Calculated properties

half-Heusler ZnLiSb by DFT-PBEsol => directional harmonic mean hole mass ⟨1/mh*⟩⁻¹ 0.109 m0, arithmetic mean of the Voigt and Reuss shear moduli 29.04 GPa, E_VRH 72.37 GPa, elastic modulus C11 76.88 GPa, elastic modulus C12 32.79 GPa, elastic modulus C44 34.93 GPa
triclinic SbI3Cl7F (P1, No. 1) by PBE+D3(BJ) => directional harmonic mean hole mass ⟨1/mh*⟩⁻¹ 3.227 m0, ΔE_mix vs. P-1 SbI3Cl8 and P-1 SbI3F8 -8.597 meV/atom
tetragonal BPS4 (I-4, No. 82) by DFT (LDA) (remark: doubtful) => directional harmonic mean hole mass ⟨1/mh*⟩⁻¹ 0.520 m0
hexagonal GaS, two-dimensional (2D) nanosheet, 3 layers by r²SCAN+D3(BJ) => directional harmonic mean hole mass ⟨1/mh*⟩⁻¹ 4.213 m0
monoclinic ordered GeS0.5Te0.25Se0.25 (Pc, No. 7) by revPBE => directional harmonic mean hole mass ⟨1/mh*⟩⁻¹ 0.247 m0
trigonal Al6Y3InSc2N12 (P31m, No. 157) by SCAN => directional harmonic mean hole mass ⟨1/mh*⟩⁻¹ 1.123 m0
triclinic NaAgP4Bi2Se12 (P1, No. 1) by r²SCAN+rVV10 (remark: doubtful) => directional harmonic mean hole mass ⟨1/mh*⟩⁻¹ 3.275 m0
monoclinic AlScYN3 (C2/m, No. 12) by DFT (LDA) (remark: doubtful: the gap is so narrow that the bands may be inverted) => directional harmonic mean hole mass ⟨1/mh*⟩⁻¹ 0.419 m0